First-principles data

harmonic transition-state theory on rev-vdW-DF2 predicts that the reaction Rh(EtCp)(cod)* → Rh(cod)* + (EtCp)* on Rh(211) precovered with 7.9 O per nm² (1.78 nm² cell, cod: 1,5-cyclooctadiene) (remark: this method missed its lab check on clean surfaces' barriers; may be too fast, as any rise to the separated fragments isn't counted) has a log10(k1/s⁻¹), forward step, T = 200 °C of 2.1, a log10(k1/s⁻¹), forward step, T = 300 °C of 4.0 and a log10(k1/s⁻¹), forward step, T = 400 °C of 5.3. rev-vdW-DF2 gives 2L AlS with parallel GaSe-type layers, sliding AbbA BccB → AbbA CaaC (stacking listed bottom to top, anions in uppercase) (remark: not checked against measurements) a cell parameter a (kept at the isolated-layer value) of 3.566 Å, a change in the electrostatic potential jump, upper minus lower vacuum of -18.3 mV, a half the magnitude of the change in 2D out-of-plane polarization on switching of 0.081 pC/m, an ideal interlayer shear strength of 275 MPa, a monolayer 2D elastic constant C11 of 87.2 N/m and a monolayer 2D elastic constant C12 of 21.2 N/m. HSE06 ΔSCF on r2SCAN geometries gives the N(O)-V(O) complex in α-OSn [P4/nmm, no. 129] (charge -1, atom: Sn with 1 N at 2.15 Å and 2 O at 2.27 to 2.32 Å, 2.2 Å from the defect) (remark: such values missed their lab check, which had only other elements) a Sn 3d core-level binding energy shift from the defect-free crystal of -0.83 eV. DFT (PBEsol) predicts that polar orthorhombic ZrO₂ (space group Pca2_1) with 3.12% of the cations replaced by La and 1.56% of the anions replaced by Cl (no applied stress, one quasirandom Zr₃₁LaO₆₃Cl supercell, single-domain homogeneous reversal by way of the T phase (P4_2/nmc)) (remark: the same calculation in r2SCAN+rVV10 missed its lab check; real films switch at far lower fields) has a forward intrinsic coercive field (maximum-slope estimate from the switching path) of 11.5 MV/cm and an Ec,int from the path's maximum slope, backward direction of 11.0 MV/cm. r2SCAN+rVV10 gives the reaction In(CH3)3(g) + H* → In(CH3)2* + CH4(g) (exchange with a surface group; the molecule's C atom bonds to the surface group's H atom, and the rest of the molecule stays on the surface) at a surface P atom on H:InP(001)-2×2 (one H per dimer, 1.39 nm² cell) (remark: not checked against measurements) an energy of reaction from isolated reactants to isolated products, at the best site identified of -1.75 eV, a ΔE_rxn from the separated reactants to the adsorbed products, prior to desorption of -1.91 eV and a desorption energy of the gaseous product of 0.23 eV. rev-vdW-DF2 predicts that the reaction Ru(dmbd)(CO)3* → Ru(CH3C(CH2)C(CH2)CH2)(CO)3* + H* on Ru(10-15) precovered with 5.9 O per nm² (1.69 nm² cell, dmbd: 2,3-dimethylbutadiene) (remark: this method missed its lab check on clean surfaces' barriers; the barrier may be too high, as the path starts above the reactants' lowest state; the layer rearranges into a higher form than its reference, and a lower one may exist; the search may have missed a lower arrangement of the layer; the clean surface was searched harder than the layer; it binds differently on the clean surface) has a change in transition-state energy from the clean surface, with both energies relative to the gas of 2.34 eV. DFT (PBEsol) predicts that the band of the scissor of CH2 bonded to C and N (mixed with the antisymmetric deformation of CH3 bonded to C; antisymmetric deformation of CH3 bonded to N; one mode per cell) at the reacting site before the step (O)2Hf(NEtMe)2* + H2O → (O)2Hf(NEtMe)(OH)* + HNEtMe (earlier: Hf(NEtMe)4 binds at O-H and loses NEtMe as HNEtMe, then the grafted group loses NEtMe as HNEtMe to another O-H) on amorphous SiO₂ slab bearing 4.1 OH per square nanometer of surface (computational cell 1.5 nm² in area) (remark: not checked against measurements; one small patch, and a learned potential made the glass; rough, from few k-points) has a per-cell infrared absorption intensity summed over x and y in the surface plane of 1.4 km/mol. optB86b-vdW on r2SCAN geometries gives Ge on N's site in NbN [P-6m2] (remark: not checked against measurements) a dissolution energy of Ge with bulk Ge and N₂ as reference states of 6.45 eV. hybrid DFT (HSE06) gives Sc(Cu) in cuprite Cu₂O (remark: a further charge may be stable) a q_max (stable charge states) of 2 e and a lower end of the stable charge-state range of 0.00 e. hybrid DFT (HSE06) gives interstitial Mn in Al4Sb3As [P-43m] (an ordered alloy, with the pure elements as reservoirs) (remark: a lower state may be missing; a hybrid suits this metal reservoir poorly; not checked against measurements) a defect formation energy E^f for a mid-gap Fermi level of 0.69 eV, a stable charge state q at midgap EF of 2 e, a formation energy E_f of the defect with charge +2 for a Fermi level at the top of the valence band of -0.73 eV, a formation energy E_f of the defect with charge +1 for a Fermi level at the top of the valence band of 0.21 eV and a formation energy E_f of the defect with charge 0 for a Fermi level at the top of the valence band of 1.62 eV. HISS predicts that N_O-H complex near the a-HfO₂/a-In₃GaZn₂O₈ interface (6.4 Å into the a-In₃GaZn₂O₈ from interface 1) (remark: one site in one model; includes a wider rearrangement of the stack; its depth differs with its charge; the passivant doesn't stay bonded at the defect; not checked against measurements) has a DFT reaction energy of passivation against H₂ molecules, EF at mid-gap in amorphous In₃GaZn₂O₈ (negative values exothermic) of -1.87 eV. r2SCAN ΔSCF on HSE06 geometries predicts that a Si atom (bonded to 1 H at 1.70 Å and 4 Si at 2.33 to 2.53 Å; bonded to the added H; 7.9 Å into the Si from the interface) at interstitial H (charge -1; 8.5 Å into the Si from the interface) in a stack of SiO2 on Si(111) (remark: atoms' shifts narrowly missed their lab check; one small model of the interface; the frozen core made Si's shifts 12% too large in test molecules) has a ΔEB(Si 2p) relative to the same atom in the defect-free system of -0.51 eV. RPBE on r2SCAN+rVV10 geometries predicts that a wurtzite Al₀.₆₇Sc₀.₃₃N(0001) thin-film capacitor with its top and bottom Pt(111) electrodes shorted together (8 cation planes, zigzag-chain alloy, strained fcc platinum electrodes, atomically sharp interfaces, single domain, 1 ML Ga substituting all outermost film cations at the top interface, polarization pointing away from the top electrode) (remark: not checked against measurements) has a top-interface n-type SBH change from its stoichiometric value of -0.23 eV. r2SCAN with a full core hole predicts that an O atom (neighbours In at 2.10 Å (which has 5 O), In at 2.13 Å (5 O), In at 2.22 Å (6 O), In at 2.31 Å (6 O)) in a-InGaZnO (In:Ga:Zn = 2:3:1) (non-defective cell, melt-quench realization 2, spectrum broadened by 1 eV, photon energies calibrated using the experimental ZnO peak) (remark: not checked against measurements; a learned potential made the glass) has an O K-edge absorption intensity at the top of peak 1 of 3 (as a cross section) of 1.09 Mb, a σ_abs at O K-edge peak 2 of 3 of 0.93 Mb and an absolute height of the 3rd of 3 oxygen K-edge absorption peaks of 0.38 Mb. hybrid DFT (HSE06) predicts that the Ca(Hf)-Ta(Hf) complex in monoclinic HfO₂ [P2₁/c, no. 14] (charge 0, spin 1/2, about C1 symmetry, nucleus: Hf with 7 O at 1.97 to 2.38 Å, 2.11 Å from the atom with the most spin) (remark: this charge is never the stable one; the isotropic part lacks core polarization) has an isotropic hyperfine coupling constant of ¹⁷⁷Hf of -24.2 MHz and a ¹⁷⁷Hf dipolar HFC A_dip (A∥ = A_iso + 2A_dip) of 1.61 MHz. r2SCAN+rVV10 gives the band of the symmetric N-H stretch of weakly hydrogen-bonded NH2 bonded to Ga (2 modes per cell) at the reacting site before the step N-H* + SiMe3(NMe2) → N-SiMe3* + HNMe2 on GaN(101̄0) with NH₂ and H coadsorbed one per site on all first-layer Ga and N atoms respectively (computational cell 1.0 nm² in area) (remark: rough for a hydrogen-bonded group) a Morse estimate of the anharmonic vibrational wave number of 3226 cm^-1. DFT (LDA) gives rutile TiO₂ with 2 Ti replaced by Zn and 4 by Ta in a supercell of 12 formula units (lowest arrangement found, stress-free, space group Cmmm, the ideal rutile cell's axes a ≤ b) (remark: not checked against measurements) a unit-cell dimension a of 4.621 Å, a unit-cell dimension b of 4.621 Å, a c of 2.986 Å, a formula unit volume Vfu of 31.88 Å³ and a largest departure of a unit-cell angle from 90° of 0.5 degrees. PBEsol (partly with r2SCAN force constants) + T-matrix and Boltzmann transport predicts that Auᵢ in AlN (+1 charge state, 1 × 10²⁰ defects per cm³, excluding scattering by free carriers, isotropic average) (remark: the same calculation in r2SCAN missed its lab check on dopants that give free carriers; the defect's scattering is probably a little low; rough, as an atom is too loosely held to be harmonic) has a κL at 200 K of 85.4 W/(m K), a κL at 400 K of 66.2 W/(m K) and a κL at 600 K of 52.9 W/(m K). r2SCAN on r2SCAN+rVV10 geometries gives a Si atom (in C3H9Si; bonded to 3 C, and to O of the surface) of reacted SiMe3Cl (split into C3H9Si (on O) and Cl (on La)) on bare hexagonal La2O3(0001) (coverage 0.83 per nm²) (remark: other products may be lower) a Si Bader charge (ground state) of 2.90 e. r2SCAN+rVV10 gives SiMe4 adsorbed on bare TiN(111), ending in Ti (associative (non-dissociative) adsorption at 1.08 nm⁻²) (remark: the slab's magnetism is unchecked; the slab's magnetism is probably much exaggerated; at best metastable, as a reacted form is lower in r2SCAN+rVV10) an E_def,surf of 0.01 eV, an adsorbate contribution to the deformation energy of 0.48 eV, an adsorbate-slab interaction energy, excluding deformation energies of -1.21 eV and a nonlocal dispersion component of E_ads of -0.44 eV. DFT (PBEsol) gives a 6-atom Ag cluster on monolayer 1T-SnS2 (lowest form found, unreacted with the surface) (remark: the same calculation in r2SCAN+rVV10 missed its lab check) an Eb = [n E_adatom/slab − E_cluster/slab − (n − 1) E_slab]/n of 0.22 eV, a reaction energy for cluster(N) → cluster(N−1) + isolated adatom, all adsorbed of 0.37 eV, a per-atom energy with the bulk metal as zero of 0.93 eV, a mean adsorption energy per atom relative to free atoms (positive = exothermic) of 2.16 eV, an E_frag (4 + 2 atoms, fragments adsorbed) of 1.00 eV and an E_frag (3 + 3 atoms, fragments adsorbed) of 0.83 eV. RPBE//r2SCAN+rVV10 predicts that the reaction Co* + 2 H(Me2amd)(g) → Co vacancy holding 2 H + Co(Me2amd)2(g) (Me2amd = N,N'-dimethylacetamidinate) at a top Co atom (originally bonded to 5 O) on clean CoO(100) surface (periodic surface cell, 1.42 nm² in area) (remark: r2SCAN+rVV10 missed its lab check on which materials etch; a structure isn't fully relaxed; another spin state is close in energy) has an overall reaction energy per atom removed of 0.01 eV. rev-vdW-DF2 gives an ordered monolayer of the amine C8H19N (R-NH2 → RNH2*, R = octyl) on bare β-Ga₂O₃(010) (grafting density 4.37 molecules/nm², 3 per simulation cell) (remark: this kind of calculation missed its lab check; such tilts were far too large; includes a rearrangement of the surface) an average tail tilt angle from the surface normal of 37.3 degrees. PBEsol (partly with r2SCAN force constants) + T-matrix gives interstitial Au in 3C-SiC [F-43m] (charge +1) (remark: not checked against measurements; the defect's scattering is probably a little low; a charged defect's resonance can depend on the cell's size; from a small supercell, whose images affect the defect strongly) a lowest resonant phonon-scattering frequency, sharp or broad, from the scattering phase shifts of 2.1 THz.